First-principles data

Q: What does LDA give for indium sulfide (InS) (R3m)?
A: The computed widest gap near the Fermi level is 0.464 eV and the computed gap between filled and empty levels is 0.464 eV.
In the lab, InS (orthorhombic, Pnnm) shows a band gap of 1.9 eV.

Task: estimate the r2SCAN result for In_Si (next to 4 Si) in Si₅C₃ (P-43m) (1 out of 20).
Answer: lattice constant a 4.669 Å, mean distance from the doped site to its 4 nearest neighbours 2.373 Å and change in volume per atom 1.583 %

Task: estimate the r²SCAN+SOC result for a film, in (10-10) orientation, of tantalum nitride (TaN) (thickness ≈ 7 Å).
Answer: work function 4.5 eV

Q: What does PBEsol+D3(BJ) give for rock-salt NaH?
A: The shear modulus (Hill average) is 23.63 GPa, the Young's modulus (Hill average) is 54.96 GPa, the elastic constant C11 is 58.57 GPa, the elastic constant C12 is 11.51 GPa and the elastic constant C44 is 23.69 GPa.

Q: What does vdW-DF-C09 give for the (11-20) surface plane of calcium magnesium silicide (CaMgSi) (P-6m2) (slab thickness = 11.4 Å)?
A: The density of states within about 0.2 eV of the Fermi level is 0.545 states/eV per atom.

Task: estimate the r2SCAN result for neutral N_C in Hf₂TiCN₂ (Imm2) (supercell size: 30 atoms).
Answer: density of states within about 0.4 eV of the Fermi level 0.310 states/eV per atom

Q: What does PBEsol give for the (11-20) surface plane of ordered Ga₀.₅Al₀.₅P₀.₅Sb₀.₅ (R3m) (slab thickness = 8.2 Å)?
A: The mean distance to the nearest neighbour is 2.428 Å, the distance between the film's outermost nuclei is 7.289 Å and the shortest distance between two atoms is 2.341 Å.

Task: estimate the PET-OMat-S (machine-learned potential) result for neutral V_C (site 1 of 3) in hafnium molybdenum carbide (Hf₂Mo₂C₃) (R3m) (28-atom cell, chemical potentials of the pure elements).
Answer: formation energy 1.7 eV

Q: What does PBEsol give for Fe_Pd in palladium nickel silicide (PdNiSi₂) (Pmn2₁) (1 out of 8)?
A: The density of states within about 0.4 eV of the Fermi level is 0.284 states/eV per atom.

Q: What does PBEsol give for SrTe2O6 (Cmcm)?
A: The highest zone-centre vibration of the computed cell is 781.0 cm⁻¹.

Task: estimate the PBE result for sodium lithium selenide (NaLiSe) (F-43m).
Answer: lattice constant a 6.493 Å, density 2.643 g/cm³, mean distance to the nearest neighbour 2.811 Å and shortest distance between two atoms 2.811 Å

Q: What does LDA give for SiO₂ (P3₁21)?
A: The lattice constant a is 4.866 Å and the lattice constant c is 5.365 Å.
Experimentally, SiO2 (P3121) has a = 4.914, c = 5.405 Å (α-quartz).